Computed values

formula, symmetry, system, method, electron work function [eV]
cubic MgOs2Ta, No. 225, (311) face, DFT-r2SCAN, 3.93
tetragonal Bi2CaRh, No. 129, (001) face, DFT-r2SCAN, 4.29
orthorhombic CuPdS2, No. 53, (211) face, DFT-r2SCAN, 5.44
MgAu7Al2, I4/mmm, (112) surface, DFT-r2SCAN, 4.78
orthorhombic BiMg2N, No. 74, (100) face, r²SCAN+rVV10, 4.13
orthorhombic InSnZr, No. 63, (151) face, DFT-r2SCAN, 4.08
hexagonal Cu3In, No. 194, (21-30) face, DFT-r2SCAN, 4.31
orthorhombic Au3Pd2, No. 63, (100) face, DFT-r2SCAN, 5.38